First-principles data

Q: What does CCSD(T)//ωB97X-D3(BJ) give for electron-impact dissociative attachment of PtOCl₂ gas forming PtOCl and Cl⁻ (remark: not checked against measurements; a ground state's spin is unsure)?
A: The thermodynamic threshold energy at 0 K is -1.56 eV.

Task: estimate the r²SCAN-D4//ωB97X-D3(BJ) result for the gas-phase dissociative electron attachment e⁻ + Cu(acac)(NH3) → Cu(acac)⁻ + NH3 (acac: acetylacetonato) (remark: not checked against measurements).
Answer: thermodynamic threshold energy at 0 K 0.80 eV

Task: estimate the r²SCAN-D4//ωB97X-D3(BJ) result for dissociative electron attachment to gas-phase ReO₃Cl yielding ReO₂Cl⁻ + O (remark: not checked against measurements).
Answer: thermodynamic threshold energy at 0 K 4.02 eV

Q: What does B2GP-PLYP-D3(BJ)//ωB97X-D3(BJ) give for the gas-phase dissociative ionization e⁻ + ZnMe(OH) → ZnMe⁺ + OH + 2 e⁻ (remark: not checked against measurements)?
A: The thermodynamic threshold energy at 0 K is 11.59 eV.

Q: What does CCSD(T)//ωB97X-D3(BJ) give for the gas-phase dissociative electron attachment e⁻ + Sc(MeCp) → Sc + MeCp⁻ (remark: not checked against measurements)?
A: The thermodynamic threshold energy at 0 K is 1.88 eV.

Q: What does ωB97M-V//ωB97X-D3(BJ) give for the gas-phase dissociative ionization e⁻ + SiHCl → SiCl + H⁺ + 2 e⁻ (remark: not checked against measurements)?
A: The thermodynamic threshold energy at 0 K is 16.59 eV.

Q: What does CCSD(T)//ωB97X-D3(BJ) give for the gas-phase electron-impact dissociative ionization Si₂H₆ + e⁻ → H⁺ + Si₂H₅ + 2e⁻ (remark: not checked against measurements)?
A: The thermodynamic threshold energy at 0 K is 17.37 eV.

Task: estimate the B2GP-PLYP-D3(BJ)//ωB97X-D3(BJ) result for the gas-phase dissociative ionization e⁻ + SiMe(NH2) → SiMe⁺ + NH2 + 2 e⁻ (remark: not checked against measurements).
Answer: thermodynamic threshold energy at 0 K 11.42 eV